First-principles data

We ran DFT (PBEsol) on the (111) surface of VCr (Fd-3m) (10.0 Å film) and found that its calculated electronic band gap is 0.0 eV.

We ran DFT (r2SCAN) on Rb$_{2}$KTa$_{2}$NbO$_{9}$ (P3m1) and found that its calculated electronic band gap is 2.8 eV.

We ran hybrid DFT (HSE06) on CeTeCl (001) (P4/nmm) (8.1 Å film) (remark: doubtful) and found that its calculated electronic band gap is 1.7 eV.

We ran hybrid DFT (HSE06) on SrMg$_{2}$Ag (001) (Cmcm) (8.4 Å film) and found that its calculated electronic band gap is 0.0 eV.

We ran DFT (PBEsol) on the (001) surface of CeAgSi2 (Cmcm) (6.2 Å film) and found that its calculated electronic band gap is 0.0 eV.

We ran optB86b-vdW on KIrS$_{2}$ (R3m) and found that its calculated electronic band gap is 1.1 eV.

We ran PBEsol+DMFT on the (010) surface of MoCS (Cmc21) (5.0 Å film) and found that its calculated electronic band gap is 0.0 eV.

When FeCo3Pd3 (Imm2) is calculated with PBEsol+DMFT, the calculated electronic band gap is 0.0 eV.

We ran hybrid DFT (HSE06) on CuAgSb$_{2}$S$_{4}$ (Pmn2$_{1}$) and found that its calculated electronic band gap is 1.7 eV.

We ran DFT (PBEsol) on ordered W$_{0.5}$Mo$_{0.5}$GeSi (Amm2) and found that its calculated electronic band gap is 0.0 eV.

We ran HISS on Co$_{3}$Pd (100) (I4/mmm) (3.6 Å film) and found that its calculated electronic band gap is 0.0 eV.

We ran hybrid DFT (HSE06) on W$_{3}$Au (Pm$\bar{3}$n) and found that its calculated electronic band gap is 0.0 eV.